Calculated properties

We ran GGA-PBEsol on a random distribution of Cu on the Al sublattice of scandium trialuminide (Pm3̄m) (12.0 defects per 100 lattice sites, i.e. 16% of the Al sublattice) and found that its density ρ is 3.63 g/cm³ and its relative volume difference from the pristine crystal with the same number of sites (uncertain by 0.5 percentage points or more) is -3.0 %.
We ran GGA-PBEsol on a random distribution of Cr on the Ti sublattice of titanium disilicide (Fddd) (2.9 defects per 100 lattice sites, i.e. 9% of the Ti sublattice) and found that its density ρ is 4.25 g/cm³ and its relative volume difference from the pristine crystal with the same number of sites (uncertain by 0.5 percentage points or more) is -1.3 %.